Relaxed structures from a DFT study of the In vacancy at the In core of the perfect 60° dislocation in InP (F-43m)

They can include metastable forms and reference structures, such as a clean host or a free molecule. Learned potentials proposed many of the starting structures, and made any amorphous part.

The defect in the dipole's cell (In287P288, charge -3), relaxed in r2SCAN:
575
Lattice="19.6787 -20.5315 -0.9592 23.5939 20.5315 0.4259 0 0 16.707" pbc="T T T"
P 25.825 -0.45 -0.31
In 28.199 0.454 -0.312
P 23.94 -3.839 -0.063
In 19.057 -2.971 -0.066
In 26.359 -2.975 -0.053
P 16.714 -3.877 0.04
P 21.713 -7.254 0.124
P 29.082 -7.192 0.134
In 24.12 -6.399 0.089
P 31.543 -3.576 0.07
P 21.492 -17.538 0.215
In 23.949 -16.664 0.206
P 24.128 -14.095 0.226
In 26.574 -13.258 0.23
P 26.637 -10.674 0.192
In 21.772 -9.816 0.201
In 29.072 -9.795 0.215
In 16.906 -6.418 0.209
In 31.505 -6.197 0.184
P 11.415 -0.632 0.237
In 16.727 -16.696 0.283
P 16.934 -14.134 0.344
In 19.323 -13.249 0.266
P 19.374 -10.687 0.264
In 14.618 -9.855 0.402
P 14.551 -7.32 0.41
In 34.135 -2.743 0.374
P 12.242 -10.717 0.538
In 12.059 -3.086 0.453
In 9.823 -6.624 0.646
P 42.081 -0.456 0.6
In 31.758 0.66 0.58
P 34.519 -0.229 0.699
In 37.107 0.483 0.69
P 7.411 -7.345 0.772
P 9.801 -4.133 0.802
P 37.927 2.965 0.813
In 5.348 -2.94 0.932
In 35.847 7.289 0.9
P 33.463 6.489 1.015
P 6.027 -0.45 1.142
In 1.262 0.463 1.112
In 33.558 3.942 1.052
In 31.024 10.663 1.12
In 8.559 0.382 1.164
P 9.207 2.897 1.195
P 31.174 3.132 1.173
In 28.686 7.332 1.23
P 28.623 9.865 1.233
In 11.792 3.612 1.28
P 11.772 6.258 1.257
P 26.325 6.412 1.325
In 14.189 7.221 1.322
P 14.206 9.834 1.256
P 21.486 9.814 1.346
In 16.641 10.697 1.327
In 23.888 10.689 1.316
P 23.947 13.248 1.346
P 16.714 13.276 1.328
In 26.341 14.148 1.303
P 16.863 2.958 1.449
In 26.498 3.859 1.382
P 19.12 6.391 1.388
In 21.529 7.251 1.38
In 19.16 14.118 1.364
P 19.374 16.675 1.428
P 26.536 16.699 1.394
In 21.826 17.553 1.437
P 14.925 -0.552 1.473
P 24.136 2.96 1.493
In 19.276 3.825 1.483
In 17.27 0.406 1.635
P 22.19 -0.453 1.733
In 24.571 0.424 1.737
P 29.612 -0.309 1.774
P 20.289 -3.843 2.042
In 22.676 -2.982 2.001
P 27.69 -3.781 2.064
In 15.5 -3.005 2.11
In 30.129 -2.817 2.104
P 25.377 -7.237 2.189
In 20.491 -6.395 2.206
In 27.802 -6.353 2.204
P 17.893 -17.577 2.349
In 20.309 -16.67 2.304
P 20.509 -14.107 2.347
In 22.924 -13.236 2.313
P 22.988 -10.668 2.29
P 30.278 -10.717 2.316
In 25.409 -9.81 2.272
P 18.112 -7.271 2.297
P 32.727 -7.144 2.294
In 15.791 -13.239 2.444
In 18.185 -9.821 2.356
In 35.188 -6.304 2.438
P 15.807 -10.694 2.479
In 13.357 -6.486 2.513
P 13.22 -3.962 2.52
P 35.336 -3.734 2.47
In 37.845 -2.953 2.548
In 11.044 -9.927 2.645
P 11.012 -7.412 2.715
P 38.408 -0.439 2.683
In 40.875 0.435 2.667
In 6.285 -6.452 2.877
In 8.771 -3.179 2.919
In 36.786 3.935 2.904
P 6.37 -3.914 3.001
P 34.569 2.826 3.04
P 37.007 6.465 2.978
In 32.278 7.316 3.113
P 2.423 -0.427 3.185
In 4.893 0.459 3.223
P 5.466 2.99 3.249
P 32.222 9.845 3.184
P 9.52 -0.734 3.283
In 7.978 3.796 3.278
In 29.999 3.935 3.252
P 8.101 6.382 3.282
P 29.89 6.483 3.281
In 10.566 7.197 3.331
In 27.45 10.72 3.326
In 13.005 10.774 3.327
In 13.558 0.259 3.437
P 13.139 2.843 3.392
P 15.453 6.374 3.427
In 25.129 7.268 3.412
P 17.86 9.817 3.416
P 25.07 9.824 3.398
In 20.282 10.676 3.433
P 20.357 13.24 3.446
P 27.479 13.261 3.379
In 22.773 14.116 3.441
P 27.672 3.004 3.487
In 15.558 3.787 3.504
P 22.741 6.395 3.473
In 17.878 7.242 3.465
P 22.997 16.672 3.511
In 25.414 17.587 3.492
P 20.53 2.969 3.59
In 22.92 3.838 3.561
In 28.218 0.502 3.742
P 18.552 -0.452 3.766
P 25.847 -0.441 3.841
In 20.933 0.425 3.782
P 23.945 -3.835 4.115
In 19.057 -2.971 4.11
In 26.363 -2.965 4.115
P 16.713 -3.877 4.217
P 31.582 -3.548 4.239
P 21.716 -7.251 4.3
P 29.094 -7.18 4.307
In 24.123 -6.395 4.265
P 21.494 -17.536 4.381
In 16.744 -16.694 4.442
In 23.951 -16.662 4.377
P 24.13 -14.093 4.399
In 26.576 -13.254 4.404
In 19.328 -13.247 4.442
P 19.377 -10.685 4.44
P 26.642 -10.668 4.366
In 21.774 -9.814 4.377
In 29.078 -9.786 4.388
In 16.906 -6.418 4.385
In 31.52 -6.173 4.353
P 11.417 -0.633 4.414
P 16.941 -14.132 4.519
In 14.616 -9.853 4.579
P 14.55 -7.318 4.588
In 12.059 -3.087 4.63
In 34.218 -2.646 4.552
P 34.645 -0.112 4.552
P 12.24 -10.711 4.723
P 42.088 -0.455 4.721
In 37.168 0.458 4.742
In 9.823 -6.624 4.821
P 7.41 -7.348 4.946
P 37.958 2.952 4.933
P 9.8 -4.133 4.979
In 33.536 3.98 5.021
In 5.349 -2.939 5.107
In 35.839 7.297 5.076
P 33.447 6.514 5.192
P 6.03 -0.45 5.313
In 8.562 0.383 5.34
In 1.269 0.463 5.267
In 31.024 10.659 5.285
P 9.209 2.898 5.37
P 31.15 3.17 5.355
P 11.774 6.26 5.432
In 28.686 7.327 5.357
P 14.208 9.836 5.429
P 28.623 9.861 5.396
In 11.794 3.613 5.457
P 26.324 6.416 5.499
In 14.19 7.223 5.498
P 21.486 9.814 5.521
In 16.643 10.699 5.493
In 23.887 10.689 5.491
P 23.947 13.248 5.522
P 16.717 13.28 5.476
In 19.162 14.12 5.532
In 26.341 14.149 5.479
P 14.923 -0.552 5.65
P 16.862 2.958 5.625
In 26.48 3.864 5.561
P 19.119 6.39 5.562
In 21.527 7.251 5.556
P 19.379 16.677 5.582
P 26.537 16.7 5.568
In 21.831 17.553 5.601
P 24.124 2.962 5.665
In 19.275 3.825 5.657
In 17.268 0.406 5.811
P 22.187 -0.454 5.901
P 29.363 -0.404 5.918
In 24.568 0.426 5.878
P 20.288 -3.844 6.219
P 27.688 -3.794 6.241
In 22.674 -2.982 6.177
In 15.5 -3.004 6.287
In 30.142 -2.874 6.263
In 25.412 -9.812 6.447
P 25.377 -7.239 6.365
In 20.49 -6.396 6.382
In 27.803 -6.365 6.377
In 31.47 0.863 6.389
P 17.914 -17.569 6.515
In 20.327 -16.666 6.476
P 20.517 -14.104 6.522
In 22.931 -13.234 6.489
P 22.99 -10.666 6.466
P 30.279 -10.716 6.49
In 18.184 -9.824 6.531
P 18.111 -7.273 6.473
P 32.732 -7.146 6.464
In 15.79 -13.242 6.615
In 35.203 -6.342 6.598
P 35.391 -3.774 6.606
P 15.805 -10.698 6.655
In 13.358 -6.483 6.69
P 13.22 -3.959 6.698
In 37.891 -2.953 6.72
In 11.043 -9.915 6.825
P 38.493 -0.438 6.767
In 40.948 0.435 6.809
P 11.012 -7.403 6.895
In 34.173 0.632 6.939
In 36.931 3.902 7.042
In 6.284 -6.452 7.051
In 8.769 -3.179 7.096
P 37.006 6.442 7.148
P 6.368 -3.912 7.178
P 34.548 3.15 7.195
P 2.431 -0.426 7.345
In 32.27 7.34 7.282
In 4.899 0.461 7.392
P 5.469 2.992 7.421
In 29.952 4.051 7.402
P 32.22 9.866 7.362
P 9.516 -0.733 7.462
In 7.98 3.797 7.452
P 8.102 6.384 7.457
P 29.866 6.563 7.458
In 10.568 7.197 7.506
In 27.45 10.716 7.494
In 13.007 10.769 7.501
In 13.556 0.26 7.615
P 13.139 2.844 7.569
P 15.454 6.373 7.603
P 22.741 6.396 7.649
In 17.88 7.24 7.64
In 25.128 7.273 7.587
P 17.861 9.815 7.585
P 25.068 9.828 7.576
In 20.282 10.675 7.609
P 20.357 13.24 7.617
P 27.477 13.26 7.555
In 22.774 14.118 7.616
P 27.667 3.008 7.661
In 15.559 3.786 7.682
In 22.914 3.838 7.74
P 22.997 16.675 7.681
In 25.416 17.59 7.666
P 20.525 2.97 7.766
P 18.551 -0.453 7.941
P 25.766 -0.467 8.021
In 20.931 0.426 7.953
In 28.098 0.485 7.95
P 23.94 -3.842 8.291
In 19.055 -2.972 8.286
In 26.359 -2.983 8.294
In 24.121 -6.401 8.442
P 16.712 -3.879 8.394
P 31.592 -3.561 8.427
P 26.644 -10.667 8.543
P 21.713 -7.254 8.477
P 29.095 -7.183 8.485
In 31.528 -6.204 8.532
P 21.509 -17.532 8.556
In 16.794 -16.686 8.621
In 23.962 -16.659 8.553
P 24.135 -14.09 8.576
In 26.58 -13.254 8.581
In 19.336 -13.244 8.617
P 19.378 -10.684 8.616
In 21.775 -9.815 8.553
In 29.08 -9.791 8.566
In 16.905 -6.419 8.561
P 11.414 -0.63 8.593
P 16.946 -14.127 8.693
In 34.245 -2.893 8.714
In 14.616 -9.854 8.754
P 14.55 -7.32 8.764
In 12.057 -3.084 8.808
P 12.241 -10.718 8.896
P 42.134 -0.456 8.882
In 37.529 0.424 8.94
In 9.822 -6.62 9.001
P 35.093 -0.446 9.001
P 7.408 -7.34 9.124
P 38 2.958 9.128
P 9.799 -4.129 9.157
In 35.849 7.289 9.249
In 5.344 -2.938 9.285
In 33.448 4.041 9.301
In 1.303 0.466 9.436
P 33.436 6.558 9.373
P 6.017 -0.447 9.495
In 8.552 0.383 9.518
P 9.204 2.897 9.548
P 31.076 3.21 9.511
In 31.019 10.669 9.465
In 11.791 3.611 9.633
P 11.772 6.257 9.608
In 28.665 7.347 9.558
P 14.207 9.83 9.604
P 28.616 9.877 9.578
P 16.724 13.257 9.648
In 26.477 3.864 9.745
P 19.121 6.393 9.741
P 26.314 6.415 9.677
In 14.189 7.218 9.674
In 21.53 7.253 9.736
P 21.485 9.818 9.701
In 16.647 10.681 9.668
In 23.887 10.693 9.671
P 23.943 13.253 9.702
In 19.165 14.11 9.707
In 26.339 14.151 9.655
P 26.53 16.704 9.748
P 14.926 -0.551 9.827
P 16.866 2.959 9.804
P 24.12 2.962 9.843
In 19.279 3.826 9.839
P 19.395 16.67 9.76
In 21.848 17.555 9.78
In 17.273 0.407 9.99
P 22.165 -0.46 10.081
P 29.334 -0.417 10.084
In 24.536 0.426 10.076
In 31.488 0.815 10.252
P 20.284 -3.847 10.395
P 27.687 -3.798 10.42
In 22.67 -2.986 10.354
P 25.376 -7.241 10.542
In 15.501 -3.004 10.464
In 30.14 -2.879 10.455
P 22.991 -10.665 10.643
In 25.413 -9.813 10.625
P 18.108 -7.276 10.65
P 32.727 -7.165 10.649
In 20.487 -6.399 10.559
In 27.803 -6.37 10.557
P 17.945 -17.561 10.699
In 20.352 -16.659 10.656
P 20.523 -14.098 10.7
In 22.937 -13.231 10.666
P 30.275 -10.724 10.669
In 18.183 -9.826 10.709
In 15.792 -13.247 10.793
P 15.803 -10.702 10.831
In 35.207 -6.406 10.782
P 35.404 -3.846 10.814
In 13.358 -6.483 10.867
P 13.22 -3.959 10.874
In 37.909 -2.994 10.906
In 11.046 -9.919 11.001
P 38.662 -0.507 10.999
In 41.071 0.434 11.004
P 11.013 -7.406 11.069
In 34.095 0.646 11.093
In 6.283 -6.451 11.232
In 36.926 3.899 11.23
In 8.767 -3.177 11.273
P 37.005 6.436 11.324
P 6.366 -3.912 11.355
P 34.539 3.142 11.38
P 2.408 -0.417 11.547
In 32.255 7.358 11.478
P 32.217 9.878 11.542
P 9.515 -0.732 11.638
In 4.883 0.461 11.58
P 5.463 2.991 11.605
In 7.976 3.794 11.632
In 29.94 4.04 11.635
P 8.099 6.38 11.635
P 29.86 6.558 11.637
P 13.138 2.843 11.745
In 10.565 7.191 11.684
In 27.448 10.722 11.681
In 13.004 10.752 11.679
P 27.476 13.264 11.733
In 13.557 0.26 11.791
P 27.656 2.995 11.839
P 15.454 6.373 11.78
P 22.743 6.394 11.83
In 17.88 7.241 11.82
In 25.131 7.268 11.775
P 17.86 9.817 11.77
P 25.069 9.824 11.754
In 20.281 10.68 11.789
P 20.351 13.248 11.804
In 22.769 14.125 11.798
In 25.412 17.594 11.849
P 20.535 2.971 11.949
In 15.559 3.786 11.859
In 22.927 3.836 11.93
P 22.991 16.685 11.873
P 18.555 -0.451 12.123
In 20.936 0.426 12.145
P 25.761 -0.468 12.194
In 28.103 0.475 12.152
P 23.936 -3.845 12.466
In 19.056 -2.972 12.464
In 26.354 -2.982 12.476
In 24.118 -6.403 12.619
P 16.713 -3.879 12.571
P 31.579 -3.569 12.609
P 21.498 -17.533 12.75
In 23.955 -16.662 12.738
P 26.641 -10.671 12.722
In 21.774 -9.816 12.731
In 29.077 -9.796 12.745
P 21.711 -7.255 12.653
P 29.089 -7.189 12.664
In 16.905 -6.42 12.739
In 31.521 -6.211 12.716
In 16.802 -16.682 12.8
P 24.131 -14.093 12.756
In 26.577 -13.257 12.76
In 19.337 -13.243 12.795
P 19.377 -10.684 12.793
P 11.414 -0.63 12.768
P 16.948 -14.124 12.871
In 14.616 -9.856 12.932
P 14.55 -7.321 12.941
In 34.224 -2.935 12.898
In 12.057 -3.085 12.984
P 35.213 -0.528 12.997
P 12.241 -10.721 13.071
P 42.094 -0.446 13.148
In 37.61 0.421 13.098
In 9.822 -6.622 13.176
P 7.41 -7.343 13.303
P 9.799 -4.13 13.332
P 38.013 2.96 13.297
In 35.848 7.285 13.431
In 5.345 -2.938 13.464
In 33.415 4.039 13.498
P 33.436 6.557 13.548
P 6.018 -0.447 13.673
In 8.552 0.382 13.695
In 1.276 0.466 13.653
P 9.204 2.896 13.726
P 31.058 3.196 13.713
In 28.674 7.341 13.749
In 31.021 10.665 13.654
In 11.791 3.609 13.811
P 11.771 6.256 13.787
P 14.207 9.828 13.785
P 28.618 9.872 13.757
In 23.887 10.693 13.848
In 26.34 14.15 13.836
P 19.12 6.393 13.92
P 26.324 6.404 13.859
In 14.189 7.216 13.852
In 21.529 7.252 13.914
P 21.485 9.817 13.877
In 16.645 10.683 13.857
P 16.717 13.262 13.856
P 23.944 13.253 13.878
In 19.159 14.114 13.901
P 26.532 16.703 13.926
P 14.925 -0.551 14.003
P 16.864 2.959 13.98
P 24.143 2.961 14.031
In 19.278 3.826 14.015
In 26.511 3.849 13.952
P 19.378 16.678 13.976
In 21.833 17.563 13.971
In 17.271 0.407 14.168
In 31.568 0.722 14.209
P 22.192 -0.453 14.268
P 29.323 -0.411 14.259
In 24.575 0.426 14.276
In 22.673 -2.983 14.532
P 20.287 -3.845 14.572
P 27.676 -3.804 14.594
In 15.501 -3.004 14.641
In 30.121 -2.862 14.636
P 25.37 -7.247 14.719
In 20.488 -6.397 14.736
In 27.794 -6.372 14.736
In 20.318 -16.668 14.843
In 22.927 -13.237 14.845
P 22.986 -10.67 14.821
P 30.275 -10.722 14.847
In 25.407 -9.818 14.803
P 18.109 -7.276 14.827
P 32.723 -7.159 14.831
P 17.9 -17.57 14.897
P 20.512 -14.106 14.88
In 18.182 -9.827 14.887
In 15.787 -13.25 14.973
P 15.803 -10.703 15.007
In 13.359 -6.483 15.043
In 35.192 -6.36 14.983
P 13.221 -3.959 15.05
P 35.358 -3.792 15.045
In 34.213 0.567 15.032
In 37.862 -2.945 15.101
In 11.047 -9.918 15.176
P 11.014 -7.405 15.245
In 40.91 0.437 15.246
P 38.437 -0.429 15.326
In 6.284 -6.452 15.41
In 36.915 3.884 15.41
P 6.369 -3.913 15.532
In 8.769 -3.179 15.45
P 34.543 3.083 15.518
P 37.003 6.427 15.498
P 2.419 -0.425 15.732
In 32.273 7.335 15.676
P 32.225 9.862 15.723
P 9.517 -0.734 15.814
In 4.89 0.459 15.76
P 5.465 2.99 15.784
In 7.977 3.795 15.81
P 8.099 6.38 15.813
P 29.871 6.56 15.827
P 13.138 2.843 15.922
In 30.008 4.044 15.854
In 10.565 7.192 15.862
In 25.134 7.269 15.948
P 25.07 9.825 15.929
In 27.452 10.714 15.862
In 13.003 10.758 15.858
P 27.478 13.258 15.911
In 13.557 0.259 15.968
P 27.714 2.984 16.037
In 15.558 3.786 16.035
P 15.452 6.373 15.958
P 22.745 6.394 16.005
In 17.878 7.241 15.998
P 17.859 9.817 15.953
In 20.281 10.675 15.966
P 20.355 13.24 15.983
In 22.772 14.12 15.975
P 22.992 16.677 16.049
In 25.412 17.589 16.027
P 20.532 2.97 16.123
In 22.924 3.835 16.101
P 18.555 -0.451 16.299
In 20.937 0.426 16.318
